{"formula": "Li2AuTl", "sg": "No. 216", "case": "cell and coordinates from the r²SCAN meta-GGA", "xc": "HSE06 + Boltzmann transport with a constant mean free path", "remark": "the same calculation in r2SCAN missed its lab check; the lattice has imaginary phonons at 295 K in one or more functionals", "initial slope dρ_H/dB of the ordinary Hall resistivity at 295 K (negative if electron-like) [×10⁻¹⁰ m³/C]": 0.614}
{"formula": "bare, unpassivated (110) NiAl", "case": "Si atom (bonded to 2 Ni and Al of the surface) of reacted SiI4 (split into Si (on Al and Ni) and 4 × I (on Al and Ni)), coverage 1.08 × 10¹⁴ cm⁻²", "xc": "PBEsol ΔSCF on r²SCAN+rVV10 geometries", "remark": "not checked against measurements; other products may be lower", "XPS chemical shift of Si 2p3/2 vs. Si bonded to 4 I in SiI4(g) (adsorbate-free surface work function added) [eV]": -4.98}
{"formula": "dissociative (e,2e) reaction of gas-phase RhCl4 leading to neutral RhCl3 and the Cl⁺ ion", "xc": "B2GP-PLYP-D3(BJ)//ωB97X-D3(BJ)", "remark": "not checked against measurements; a ground state's spin is unsure", "0 K thermochemical limit for the reaction [eV]": 14.93}
{"formula": "amorphous InGaZnO4", "case": "O atom (bonded to 1 In, 1 Ga and 2 Zn; 3.48 Å from the defect) at an O vacancy holding one H (charge +1; as H on metal; the missing O was bonded to 1 In and 3 Zn; nearest metals Zn at 1.9 Å, Zn at 2.0 Å, In at 2.0 Å, Zn at 2.8 Å and Zn at 3.3 Å)", "xc": "r2SCAN", "remark": "not checked against measurements; a learned potential made the glass; includes a lasting rearrangement of the glass; without the cell's charged background, about 0.2 eV higher per unit of positive charge; with the core hole its sign may differ", "ΔE_B(O 1s, initial state) with respect to the pristine-film O average [eV]": 0.11, "ΔE_B(O 1s, initial state) with respect to the same site in the defect-free cell [eV]": -0.01}
{"formula": "H2 on O/Ru(0001) at an O precoverage of 7.9 atoms/nm²", "case": "supercell area of 1.02 nm²", "xc": "RPBE//rev-vdW-DF2", "remark": "the same calculation in rev-vdW-DF2 missed its lab check on clean surfaces", "ΔE_ads (negative for stable adsorption) [eV]": -0.12}
{"formula": "Mo", "sg": "Im-3m", "case": "Br on Mo's site", "xc": "RPBE + defect scattering theory", "residual resistivity increase per at.% of defects, dilute limit [μΩ cm per at.%]": 8.14}
{"formula": "NH3 adsorbed on the Rh(111) surface with 1.3 preadsorbed Cp ligands per nm²", "case": "supercell area of 1.57 nm²", "xc": "r²SCAN+rVV10//rev-vdW-DF2", "remark": "the same calculation in rev-vdW-DF2 missed its lab check on clean surfaces; the slab's lower magnetic state isn't used; the clean surface's cell may differ in width", "change in adsorption energy relative to the clean surface (positive = weaker binding) [eV]": 0.17}
{"formula": "gas-phase reaction ZnMe2(NH3) → ZnMe2 + NH3", "xc": "a collision-limit estimate on r²SCAN-D4//PBE0-D3(BJ)", "remark": "not checked against measurements", "log10(k∞,max/s⁻¹) at 200 °C": 12.0, "log10(k∞,max/s⁻¹) at 300 °C": 12.5, "log10(k∞,max/s⁻¹) at 400 °C": 12.9}
{"formula": "a-Si3N4 with an areal density of 4.3 per nm² for NH2 and 4.3 per nm² for NH", "case": "reaction N-H* + SiCl4 → N-SiCl3* + HCl, lateral cell area 1.16 nm², under 10 Pa of gas", "xc": "transition-state theory on HSE06-D3(BJ)//r²SCAN+rVV10", "remark": "r2SCAN+rVV10 missed its lab check on sticking probabilities; includes a surface proton's move; its edge-sharing tetrahedra may be unusually reactive; one patch of a glass that a learned potential made; the adsorbed by-product has given its proton to another atom; the slab has a lower form", "log10(net TOF / s⁻¹) at 150 °C, without competing reactions": 4.0, "log10(net TOF / s⁻¹) at 250 °C, without competing reactions": 4.2, "log10(net TOF / s⁻¹) at 350 °C, without competing reactions": 3.9, "log10(net TOF / s⁻¹) at 450 °C, without competing reactions": 3.5}
{"formula": "Ir(111)-(2×2)-O (θ = 1/4, fcc sites)", "case": "C atom (bonded to 3 H and Al; one of 2 alike) of intact adsorbed AlMe2(OiPr), coverage 0.98 × 10¹⁴ cm⁻²", "xc": "r²SCAN ΔSCF on r²SCAN+rVV10 geometries", "remark": "its lab check passed, but had no case like this; at best metastable, as a reacted form is lower", "binding energy of the C 1s photoemission line (zero at the Fermi level, calibrated using one measured line) [eV]": 282.33}
{"formula": "indium gallium oxide (amorphous, 1 In per 5 Ga)", "case": "In atom (neighbours O at 2.07, 2.09, 2.10, 2.17 and 2.34 Å; nearest metal Ga at 3.26 Å; 5.02 Å from the defect) at an O vacancy (charge +1; the missing O was bonded to 1 In and 2 Ga; nearest metals Ga at 1.5 Å, Ga at 2.5 Å, In at 2.6 Å, In at 3.4 Å and Ga at 3.6 Å)", "xc": "r2SCAN", "remark": "not checked against measurements; a learned potential made the glass; this method's Ga and In couplings were 30 to 70% too small in two measured radicals; the isotropic part lacks core polarization; this form is never the stable one in HSE06", "isotropic hyperfine constant A_iso of ¹¹⁵In [MHz]": 116, "principal hyperfine parameter A_ii of ¹¹⁵In (smallest in magnitude) [MHz]": 112, "¹¹⁵In HFCC (intermediate-magnitude principal component) [MHz]": 112, "largest-magnitude principal value of the ¹¹⁵In hyperfine tensor [MHz]": 122}
{"formula": "a 5-atom Sn cluster on α-cristobalite SiO2(101) with 4.9 F per nm²", "case": "unreacted with the surface", "xc": "r²SCAN+rVV10", "remark": "this method missed its lab check; the flat form isn't level", "energy of the heaped or upright form less the flat-lying form [eV]": -0.53}
{"formula": "gaseous LuMe", "case": "name: methyllutetium", "xc": "ωB97M-V without VV10//ωB97X-D3(BJ)", "μ [D]": 1.31}
{"formula": "O vacancy in amorphous In–Ga–Zn–O with a cation ratio In:Ga:Zn of 5:1:3", "case": "structure 2, 168 atoms per cell, E_F = E_C, μ = ½E(O2)", "xc": "HSE06", "remark": "a learned potential made the glass; not checked against measurements", "defect formation energy at the lowest-energy site, q = +2 [eV]": 1.53, "defect formation energy at the lowest-energy site, q = 0 [eV]": 2.27}
{"formula": "the gas-phase reaction Pb(NMe2)4 → PbH(NMe2)3 + MeN=CH2", "xc": "ωB97M-V//PBE0-D3(BJ)", "remark": "not checked against measurements", "heat of reaction at 298 K (ΔH, negative if exothermic) [kJ mol⁻¹]": 65.9, "ΔG_r at 298 K and 1 bar [kJ mol⁻¹]": 10, "ΔG_r at 500 K and 1 bar [kJ mol⁻¹]": -30, "ΔG_r at 700 K and 1 bar [kJ mol⁻¹]": -70}
{"formula": "gaseous SiH3(iBu)", "case": "name: isobutylsilane", "xc": "PBE0-D3(BJ)//ωB97X-D3(BJ)", "remark": "not checked against measurements", "vertical IE [eV]": 10.30, "adiabatic ionisation energy [eV]": 9.33}
{"formula": "LiPt", "sg": "P-6m2", "xc": "TASK", "remark": "not checked against measurements", "Fermi surface area (both spin channels included) [Å⁻²]": 31.5, "average Fermi velocity [×10⁵ m/s]": 10.7, "density of states at the Fermi level [states/(eV atom)]": 0.261}
{"formula": "amorphous HfO2 surface bearing 6.7 OH groups per nm²", "case": "tetrakis(dimethylamido)hafnium adsorbed on a full inhibitor layer of acetylacetone (enol) (bound by Hacac + OH* → C5H7O2* + H2O; 3.3 per nm²), lateral cell area 1.19 nm², under 10 Pa of gas", "xc": "transition-state theory on HSE06-D3(BJ)//r²SCAN+rVV10", "remark": "not checked against measurements; one patch of a glass that a learned potential made; with estimated vibrations", "log₁₀ of the equilibrium fractional surface coverage of the undissociated molecule at 250 °C, reactions excluded": -8.3}
{"formula": "near-interfacial V_O in an amorphous Al2O3/In3GaZn2O8 bilayer, both layers amorphous", "case": "3-coordinated site (all Al) in amorphous Al2O3, 1.4 Å away from interface 2", "xc": "TASK", "remark": "one site in one model; a nearby site is lower; a lower state of another sort isn't counted; includes a wider rearrangement of the stack; a lower structure may be missing; the same calculation in HSE06 missed its lab check", "thermodynamic charge-state transition energy (+2/0) measured from the valence band top of amorphous In3GaZn2O8 [eV]": 2.01}
{"formula": "2L ZrSe2 with antiparallel AbC-AcB stacking order", "case": "under -2% biaxial strain, stacking listed bottom to top, anions in uppercase", "xc": "rev-vdW-DF2", "remark": "not checked against measurements; rough, as the gap is nearly or fully closed", "absolute VBM position (referenced to the vacuum above) [eV]": -5.456, "energy of the conduction band bottom with the top-side vacuum level set to zero [eV]": -5.404}
{"formula": "W at the coincidence interface of Rh(111) with N-terminated TiN(111)", "case": "substituting on the most open Rh site, one solute atom per 1.00 nm², matched at 16:13 surface cells, rotated by 13.9°, TiN strained by -0.4% and -0.4%", "xc": "r2SCAN", "remark": "not checked against measurements; an idealized interface, with no sites tried inside the TiN", "segregation energy relative to a substitutional site in bulk Rh (negative = favorable segregation) [eV]": -0.12}
{"formula": "amorphous Ta2O5 surface bearing 4.7 OH groups per nm²", "case": "reaction EtOH → OEt* + H* (by O-H scission; EtOH = ethanol), lateral cell area 1.27 nm², under 10 Pa of gas", "xc": "transition-state theory on rev-vdW-DF2//r²SCAN+rVV10", "remark": "this method missed its lab check on sticking probabilities; a lower path may exist; one patch of a glass that a learned potential made; the product can fall back, so it assumes a further step that takes 1 s; the slab has a lower form; with estimated vibrations", "log10(net TOF / s⁻¹) at 150 °C, without competing reactions": -2.5, "log10(net TOF / s⁻¹) at 250 °C, without competing reactions": -4.6, "log10(net TOF / s⁻¹) at 350 °C, without competing reactions": -6.0, "log10(net TOF / s⁻¹) at 450 °C, without competing reactions": -7.1}
{"formula": "WCl6 on the bare p(2×2)-reconstructed Si(100) surface with buckled dimers", "case": "coverage 0.85 per nm², reacted: split into WCl3 (on Si) and 3 × Cl (on Si), 3 W-Cl bonds opened", "xc": "RPBE-D3//r²SCAN+rVV10", "remark": "the same calculation in r2SCAN+rVV10 missed its lab check; other products may be lower", "reactive chemisorption energy, gas-phase reference (negative = exothermic) [eV]": -5.04}
{"formula": "gaseous SnF4(PMe3)⁻", "case": "doublet, anion of: tetrafluoro(trimethylphosphine)tin", "xc": "ωB97X-D3(BJ)", "most positive spin population of an individual fluorine atom from Hirshfeld analysis": 0.11, "spin population on PMe₃ (Hirshfeld)": 0.12}